First-principles data

Formula & Symmetry & Functional & Compression modulus [GPa] \\
\hline
orthorhombic Al$_3$ScAsS$_3$ & Immm & PET-OMAD-S (machine-learned potential) & 69 \\